Calculated properties

solid Tl(acac), molecular crystal, space group Iba2, 4 formula units per primitive cell / rev-vdW-DF2 / Tl-O bond length (avg.) 2.548 Å / closest intermolecular C···H contact 2.59 Å / shortest intermolecular hydrogen–hydrogen contact distance 2.20 Å / shortest intermolecular carbon–carbon contact distance 3.43 Å / shortest intermolecular thallium–thallium contact distance 3.77 Å
SiC(CH3)(CHC(CH3)(O))(O) adsorbed on Rh(100) / rev-vdW-DF2 / total net Bader charge summed over the adsorbate atoms -0.25 e / work function change upon adsorption at one adsorbate per 1.16 nm² -0.77 eV / highest harmonic wavenumber of the adsorbate 3039 cm^-1
W(CO)6 adsorbed on fluorinated β-Ga2O3(010), with 2.9 terminal F and 8.7 bridging F per nm², coverage 0.73 per nm², intact / r²SCAN+rVV10 (remark: the surface is metastable, as it has a lower form) / length of the shortest adsorbate-to-surface O-Ga bond 2.35 Å / maximum change in W–C bond length upon adsorption -0.046 Å / maximum change in C–O bond length upon adsorption 0.015 Å
EtSH adsorbed on α-cristobalite SiO2(101) with 4.9 OCH3 per nm², coverage 0.61 per nm², intact / ωB97M-V//r²SCAN+rVV10 (remark: not checked against measurements; distant slab atoms move, so it may depend on the cell's size; at best metastable, as a reacted form is lower in r2SCAN+rVV10) / adsorption energy, negative when adsorption is favourable -0.47 eV
surface step SiCl₄* → SiCl₃* + Cl* on the Ni termination of δ-Ni₂Si(100) (cell axes b < a < c) covered beforehand with 2.9 CH₂CHCH₂ per nm², 1.05 nm² cell / optB88-vdW//rev-vdW-DF2 (remark: the same calculation in rev-vdW-DF2 missed its lab check on clean surfaces' barriers; the layer rearranges into a higher form than its reference, and a lower one may exist) / activation energy from the adsorbed reactant 1.01 eV / saddle-point energy with respect to the gaseous reactant 0.35 eV
pristine anatase TiO₂(101), N atom (bonded to 2 H and C, and to Ti of the surface) of intact adsorbed aniline, coverage 0.86 per nm² / r²SCAN+rVV10 / shortest N–H bond length 1.01 Å / N-H bond length (max) 1.02 Å / d(N–C) 1.43 Å / N–Ti bond length to the surface 2.34 Å / height z (z = 0 at the top heavy atom of the adsorbate-free surface) 1.4 Å
IrAl (space group Pm3̄m), Sc substitutional on Al / optB86b-vdW on r²SCAN geometries (remark: not checked against measurements) / Sc impurity formation energy, referenced to bulk Sc and bulk Al -0.36 eV
reaction Ru(tmm)(CO)3* → Ru(CH2C(CH)CH2)(CO)3* + H* on Ru(10-15) precovered with 8.9 CO per nm², 1.69 nm² cell, tmm: trimethylenemethane / r²SCAN+rVV10//rev-vdW-DF2 (remark: the same calculation in rev-vdW-DF2 missed its lab check on clean surfaces' barriers) / saddle-point energy with respect to the gaseous reactant -2.54 eV / transition-state destabilisation relative to the clean surface, both energies referenced to the gas (positive = less stable) 2.16 eV
ordered Mg₀.₇₅Cd₀.₂₅Te (space group P4̄3m), Er substitutional on Cd, an ordered alloy / DD-RSH-CAM (remark: spin-orbit coupling matters here, and is left out; a charge may not be stable; this method missed its lab check; 4f levels left out) / charge-state transition level (+/0) referenced to the VBM 3.15 eV / charge-state transition level (+/0) under the CBM 0.20 eV / charge-state transition level (0/−) referenced to the VBM 3.24 eV / charge-state transition level (0/−) under the CBM 0.12 eV
Ge-N bond breaking by aqueous HCl etchant on surface-oxidized Ge nitride (surface cluster model GeF₃-NHGe(OH)₃), 3 further explicit waters, etchant at 1 mol/L, its parts already together, associative path / r²SCAN-D4/SMD//B3LYP-D4 (remark: this method missed its lab check; in ωB97M-V/SMD it lies below a neighboring minimum, so is no barrier from that side) / G(TS1) − G(separated reactants) for Ge–Cl formation at 25 °C 15.2 kJ mol⁻¹ / free energy of the H-transfer transition state TS4 relative to the isolated reactants at 25 °C -66.6 kJ mol⁻¹
rhodium aluminide (RhAl) (space group Pm3̄m), Ar trapped at a vacancy of Rh, Ar next to 8 Al and 6 Rh, including the vacancy's formation, Ar taken from Ar gas, removed Rh referred to the pure element / PBEsol on rescaled r²SCAN geometries (remark: not checked against measurements) / heat of solution without zero-point correction 8.34 eV / ΔE_sol (with r2SCAN ZPE correction) 8.38 eV
substitutionally In-doped MgZnO₂ (Pmc21), In_Mg on 3.12% of the Mg sites, 6.6×10²⁰ cm⁻³, ordered alloy, periodic array of neutral dopants, at the undoped r2SCAN lattice, no spin-orbit coupling / TASK on r²SCAN geometries (remark: the same calculation in HSE06 missed its lab check) / Fermi energy referenced to the VBM 4.086 eV / blue shift of the absorption edge 0.313 eV
Ga3AlP4 (space group P-43m), Te on P's site, an ordered alloy, in the growth that favours it most, with chemical potentials relative to the elements of -0.24 eV for Te and -0.4 eV for P / r²SCAN with HSE06 band edges (remark: not checked against measurements) / charge-state +1 formation energy (EF at the VB maximum) -0.42 eV / charge-state -1 formation energy (EF at the VB maximum) 4.20 eV / formation energy for EF in the middle of the band gap 0.72 eV
zirconium disulfide (ZrS₂) (space group P3̄m1), 1T polytype, in tension along [0001], other stresses relaxed / r²SCAN+rVV10 / lateral strain in the [21̄1̄0] direction at 12.5% elongation -0.1 % / lateral strain in the [21̄1̄0] direction at 15% elongation -0.1 %
monoclinic hafnium oxide, complex formed by a La substitutional on Hf and a Li interstitial, in its lowest form at each charge / DFT-HSE06 (remark: the supercell may bias an open shell's anisotropy; not checked against measurements) / strain derivative of the defect formation energy, dE_f/dε, for biaxial tension in the (001) plane, q = +2, EF at the VBM -244 meV/% / strain coefficient of the formation energy for uniaxial stress along [100], tension positive, charge state q = +2, EF = VBM -16 meV/%
HfN (space group Fm-3m), I migration by the interstitial mechanism, at rest I takes a site of N and pushes that atom out, under 1 bar of I2, as if the solution stayed dilute and no compound formed / r²SCAN + harmonic transition-state theory (remark: not checked against measurements; the lowest interstitial has a host atom off its site, which may take a high barrier to reach; the small cell strains the interstitial, raising its energy; the small cell strains the saddle, raising its energy; a lower path may have been missed; reaching this path from the most stable site may cost more) / base-10 logarithm of the permeability in atoms per meter per second at 100 °C -222.4 / base-10 logarithm of the permeability in atoms per meter per second at 400 °C -115.5 / base-10 logarithm of the permeability in atoms per meter per second at 800 °C -65.9
amorphous InGaZnO₄ with a surface OH density of 6.9 nm⁻², loss peak (mostly the O-H stretch of hydrogen-bonded OH bonded to two Zn) in the infrared difference spectrum (after less before, reacting groups only, field normal to the surface, 20 cm-1 line width) of the step O-AlCl2* + H2O → O-AlCl(OH)* + HCl (earlier: AlCl3 monomer binds at O-H and loses Cl as HCl), 1.2 nm² cell / r²SCAN+rVV10 (remark: not checked against measurements; one small patch, and a learned potential made the glass; noisy force constants; the product may have lower forms) / integrated IR intensity of a single line as high as the loss peak, per cell 22 km/mol
In diffusion along the Ir(111)/Ti-terminated TiN(111) coincidence interface, matched at 16:13 surface cells, rotated by 13.9°, TiN strained by 0.8% and 0.8% / RPBE (remark: the same calculation in r2SCAN missed its lab check; an idealized interface; metastable, as the host can rebuild around the defect) / Em of the In–vacancy complex on Ir sites, ∥ [1̄01] 2.37 eV / Em of the In–vacancy complex on Ir sites, ∥ [12̄1] 2.37 eV
distorted, bare (100) slab of cubic TaN, surface N atom (bonded to 5 Ta, and to Mo of the adsorbate; 0.6 Å below the adsorbate-free surface's top heavy atom) beside the adsorbed product of the step MoO2Cl2 → MoO2Cl* + Cl*, coverage 0.65 per nm² / r²SCAN+rVV10 (remark: the thin slab distorts; the surface is metastable, as it has a lower form; the program warned about the relaxation's electronic state; the product may have lower forms) / shortest N–Ta bond length 2.16 Å / N-Ta bond length (max) 2.33 Å / nitrogen–molybdenum bond distance to the adsorbate 2.26 Å
reaction AlH3(N(CH3)3)* → AlH3* + N(CH3)3* on Al-terminated Al3Ti(110) precovered with 10.0 Cl per nm², 1.4 nm² cell / rev-vdW-DF2 (remark: this method missed its lab check on clean surfaces' barriers; the surface itself rearranges; an adsorbed state may be short-lived; it may split as it lands; the layer has a lower arrangement that the search missed; the barrier may be too high, as the path starts above the reactants' lowest state; the saddle has no imaginary mode on a rigid slab; the layer rearranges into a higher form than its reference, and a lower one may exist; may include a further rebuilding of the surface) / activation energy from the adsorbed reactant 1.97 eV
the reaction AlH(CH3)2Cl* → AlH(CH3)2* + Cl* on Al/Cu-terminated θ-CuAl2(101) / harmonic transition-state theory on r²SCAN+rVV10//rev-vdW-DF2 (remark: the same calculation in rev-vdW-DF2 missed its lab check on barriers; a bond is so stretched that an adsorbate may be little more than its pieces) / lg(k_fwd/s⁻¹) at 200 °C 7.8 / lg(k_fwd/s⁻¹) at 300 °C 8.7 / lg(k_fwd/s⁻¹) at 400 °C 9.3
hydrolytic cleavage of the indium–oxygen bond of the In₂O₃ model compound InF₂(H₂O)-OIn(OH)₂(H₂O) by H₃O⁺ in aqueous acid, 3 further explicit waters, etchant at 1 mol/L, hydrolysis / LC-ωPBE-D3(BJ)/SMD//B3LYP-D4 (remark: this method missed its lab check; includes the metal's uptake of water; the metal may hold too few waters; forms with a further bridge, which can be much lower, were left out) / free energy of the pre-reaction complex with respect to the isolated reactants at 25 °C -91.1 kJ mol⁻¹ / free energy barrier to In–O bond breaking measured from the isolated reactants at 25 °C -44.7 kJ mol⁻¹ / ΔG(separated reactants → product complex) at 25 °C -67.0 kJ mol⁻¹
Si₀.₅Ge₀.₅(100) with the buckled-dimer p(2×2) reconstruction, originally bare, with an adsorbed Cl density of 8.2 atoms nm⁻², reaction Cl(g) → Cl(surface), 1.23 nm² cell / HSE06//r²SCAN+rVV10 (remark: r2SCAN+rVV10 missed its lab check on metals; a rebuilt layer, which a real surface needn't reach; one random arrangement of the alloy) / mean reaction energy between zero coverage and this coverage -3.42 eV
bixbyite indium oxide (space group Ia3̄), complex formed by a C substitutional on O and a Ga substitutional on In, charge +3, spin 1/2, on the In site with 6 O at a mean 2.19 Å, about C1 symmetry, nucleus: In with 5 O at 2.06 to 2.17 Å, 3.53 Å from the atom with the most spin / PBEsol on HSE06 geometries (remark: probably depends on the cell's size; the isotropic part lacks core polarization) / indium-115 isotropic HFC constant 421 MHz / ¹¹⁵In anisotropic HF coupling A_aniso (A∥ = A_iso + 2A_aniso) 3.29 MHz